clean β-Ga2O3(010) slab, Si atom (in H5Si2; bonded to 2 H and Si, and to O of the surface) of reacted Si2H6 (split into H5Si2 (on O) and H (on Ga)), coverage 0.73 per nm² by PBEsol ΔSCF on r2SCAN+rVV10 geometries (remark: not checked against measurements; the surface is metastable, as it has a lower form; other products may be lower) → ΔE_B(Si 2p3/2) relative to Si coordinated by 3 H and one Si in Si2H6 gas 0.43 eV
hydroxylated monoclinic HfO2(-111), with 2.3 terminal OH and 2.3 bridging OH per nm², reaction O-AlEt2* + H2O → O-AlEt(OH)* + C2H6 (co-reactant's ligand exchange; following O-H* + AlEt3 → O-AlEt2* + C2H6; the grafted Al is bonded to one O and one OH of the surface), 1.31 nm² cell by HSE06-D3(BJ)//r2SCAN+rVV10 → theoretical gap between the highest occupied and lowest unoccupied levels of the unreacted thin slab (surface states included) 4.73 eV, pre-reaction HOMO level of the slab relative to E_vac -6.51 eV, E_LUMO − E_vac of the slab before reaction -1.78 eV, theoretical HOMO–LUMO gap of the thin slab at the TS (including surface states) 5.28 eV, theoretical energy gap of the reacted thin slab including surface states once any gaseous product has left 5.42 eV, slab HOMO energy vs. vacuum after reaction (any gas-phase product removed) -7.07 eV
substitutional Mg on an Al site near the amorphous Al2O3/amorphous InGaZnO4 interface, 0.5 Å into the amorphous Al2O3 from interface 2, at a site bonded to 4 O, Fermi level at the VBM of amorphous InGaZnO4, against hcp Mg and fcc Al by r2SCAN (remark: one site in one model; not converged with the cell's size; not checked against measurements) → ΔH_f (q = 0) 3.39 eV
(110) surface of copper, initially bare, with 5.6 chlorine atoms added per square nanometer, recoil ejection of Cl from the surface, kick along the outward normal to the Cl atom, which has 2 Cl-Cu bonds to the surface and is outermost, 0.72 nm² cell at 0 K by r2SCAN molecular dynamics (remark: not checked against measurements) → estimated kinetic energy remaining in the outward motion of Cl once free of the surface, given a recoil of 4.052 eV 0.15 eV, estimated kinetic energy remaining in the outward motion of Cl once free of the surface, given a recoil of 5.435 eV 1.60 eV
a single Cu adatom on Al(111) with Zr in a quarter of its top layer by transition-state theory on RPBE with r2SCAN+rVV10's prefactor (remark: not checked against measurements; the adatom is metastable, as it's lower once it enters or rearranges the surface; the added element's arrangement is assumed) → k_hop per path along the easiest direction (T = 25 °C) 1.1e+11 s⁻¹
hydroxylated α-cristobalite SiO2(101) (single silanols, 4.9 OH/nm²), band of the bend of OH bonded to Hf (2 modes per cell) at the reacting site before the step Hf-O-H* + Zr(NMe2)4 → Hf-O-Zr(NMe2)3* + HNMe2 (earlier: HfCl4 binds at O-H and loses Cl as HCl, then H2O replaces the grafted group's Cl with OH, releasing HCl (three times)), 1.6 nm² cell by rev-vdW-DF2 (remark: such values missed their lab check in r2SCAN+rVV10; less sure, as it couples to atoms that were held) → harmonic vibrational frequency (intensity-weighted average) 636 1/cm
amorphous AlOF, ligand transfer F* + B(CH3)3 → CH3* + BF(CH3)2, which hands CH3 to a top Al atom (originally bonded to 4 F and 2 O), 1.39 nm² cell by ωB97M-V//r2SCAN+rVV10 (remark: not checked against measurements; one site of one small amorphous model; the starting site has a lower form) → adsorption energy before reaction (negative if bound) -0.50 eV, reaction energy from the separated reactants to the separated products 0.65 eV, reaction energy to the adsorbed products, referenced to the separated reactants, excluding desorption 0.84 eV
gas-phase reaction cyclo[C(CH2CH3)(SiCl3)CHCHCHCH] → cyclo[C(SiCl3)CHCHCHCH] + C2H5 by a collision-limit estimate on r2SCAN-D4//PBE0-D3(BJ) with Lindemann falloff (remark: not checked against measurements) → upper-limit log10 k (k in s⁻¹) at 300 °C with 100 Pa of N2 as bath gas -2.5
Zn4SeS3 (P-43m), As on Zn's site, an ordered alloy by DD-RSH-CAM → d_min(As–S), q = +3 2.20 Å, As off-site displacement, q = +3 0.04 Å, d_min(As–S), q = +2 2.34 Å, As off-site displacement, q = +2 0.03 Å, d_min(As–S), q = +1 2.46 Å, As off-site displacement, q = +1 0.16 Å
5-atom W cluster on CH3-terminated Si(111), with one CH3 per top-layer Si atom, lowest form found, unreacted with the surface by rev-vdW-DF2 (remark: the same calculation in r2SCAN+rVV10 missed its lab check; the intact adatom is only metastable; rests on an intact structure that is metastable against reacting with the surface) → energy released per atom when isolated adatoms aggregate into the cluster (positive if exothermic) 4.56 eV, detachment energy of one atom to an isolated adatom 6.65 eV
O vacancy near the interface of orthorhombic HfO2(100) on amorphous SiO2, 0.3 Å into the orthorhombic HfO2 from interface 2, at a site bonded to 2 Hf + 1 Si by HSE06 (remark: one site in one model; this method missed its lab check) → isotropic HFCC (177Hf) of the atom with the largest spin population, charge state -1 -5.6 MHz
amorphous indium zinc oxide with an atomic In:Zn ratio of 5:1, O atom (bonded to 3 In at 2.09 to 2.19 Å) (the lower in coupling of 2 such), defect-free, quenched sample 7 by LAK on r2SCAN geometries (remark: such values missed their lab check; a learned potential made the glass) → nuclear quadrupole coupling constant C_Q of ¹⁷O -2.51 MHz